DFT results

PBE predicts that the (11-20) surface of CdZnO2 (P3m1) (6.9 Å film) has a specific surface energy of 0.6 J/m^2.
PBEsol gives the (11-20) surface of PbSnSTe (R3m) (4.3 Å film) a specific surface energy of 0.2 J/m^2.
PBE gives TiCoSi (100) (Pnma, No. 62) (12.1 Å thin film) (remark: doubtful: it includes the strain energy of another functional's geometry) a specific surface energy of 2.7 J/m^2.
LDA predicts that ordered Ga$_{0.5}$Al$_{0.5}$N (11-20) (R-3m, No. 166) (5.9 Å thin film) (remark: doubtful: it includes the strain energy of another functional's geometry) has a specific surface energy of 2.5 J/m^2.
PBEsol gives HfTiC (11-20) (R3m, No. 160) (6.3 Å thin film) a specific surface energy of 3.0 J/m^2.
MACE-MPA-0 (machine-learned potential) gives a (010)-oriented surface of yttrium tantalate (YTaO$_4$) (P2/c, No. 13) (10.7 Å thin film) a specific surface energy of 0.6 J/m^2.
PET-OMat-S (machine-learned potential) predicts that HfSnS$_4$ (110) (Imma, No. 74) (7.7 Å thin film) has a specific surface energy of 0.4 J/m^2.
WC predicts that Mg$_2$Zn$_2$S$_3$Se (11-20) (P3m1, No. 156) (5.9 Å thin film) has a specific surface energy of 0.6 J/m^2.
PBEsol predicts that ordered Sc$_{0.8}$Al$_{0.2}$N (010) (Immm, No. 71) (4.4 Å thin film) has a specific surface energy of 1.2 J/m^2.
PBEsol gives V$_2$RhCoGe$_2$ (100) (Pmn2$_1$, No. 31) (7.4 Å thin film) a specific surface energy of 2.2 J/m^2.
MACE-MPA-0 (machine-learned potential) gives NaAlSi (100) (P4/nmm, No. 129) (6.1 Å thin film) a specific surface energy of 0.7 J/m^2.
r²SCAN gives the (100) surface of PdSeS (Pca21) (11.7 Å film) (remark: doubtful: it includes the strain energy of another functional's geometry) a specific surface energy of 0.6 J/m^2.
rev-vdW-DF2 gives alpha-titanium monoxide (100) (14.1 Å thin film) (remark: doubtful: it includes the strain energy of another functional's geometry) a specific surface energy of 2.6 J/m^2.
PBEsol gives the (100) surface of SnSiO4 (P-421m) (8.9 Å film) a specific surface energy of 1.1 J/m^2.
MACE-MPA-0 (machine-learned potential) gives TaMo$_2$ (100) (Fmmm, No. 69) (4.8 Å thin film) a specific surface energy of 3.3 J/m^2.
PBEsol gives the (100) surface of VCoSi (Pnma) (11.9 Å film) (remark: doubtful: it includes the strain energy of another functional's geometry) a specific surface energy of 3.5 J/m^2.
PBEsol+D3 gives the (110) surface of B2 MgAg (Pm-3m) (13.9 Å film) (remark: doubtful: it includes the strain energy of another functional's geometry) a specific surface energy of 1.4 J/m^2.
r²SCAN+D4 predicts that ordered Sr$_{0.5}$Ca$_{0.5}$ (110) (P4/mmm, No. 123) (17.3 Å thin film) (remark: doubtful: it includes the strain energy of another functional's geometry) has a specific surface energy of 0.4 J/m^2.
PET-MAD-S 1.6 (machine-learned potential) predicts that a (10-10)-oriented surface of tungsten mononitride (WN) (P6$_3$mc, No. 186) (5.1 Å thin film) has a specific surface energy of 0.7 J/m^2.
Measurements on MgO (Fm-3m) find a mean surface energy of 1 J/m² (298 K, in vacuum or inert gas). PBEsol predicts that h-magnesium oxide (11-20) (10.5 Å thin film) has a specific surface energy of 1.2 J/m^2.
optB88-vdW predicts that Mn$_2$Fe$_3$ (010) (Fmmm, No. 69) (5.9 Å thin film) (remark: doubtful: it includes the strain energy of another functional's geometry) has a specific surface energy of 3.0 J/m^2.
PBEsol predicts that the (11-20) surface of GaInAsSb (R3m) (6.5 Å film) has a specific surface energy of 0.6 J/m^2.
LDA predicts that MgLiSn (110) (F-43m, No. 216) (11.2 Å thin film) (remark: doubtful: it includes the strain energy of another functional's geometry) has a specific surface energy of 0.5 J/m^2.
PBEsol gives the (0001) surface of InCu3O2 (R-3m) (6.5 Å film) a specific surface energy of 0.1 J/m^2.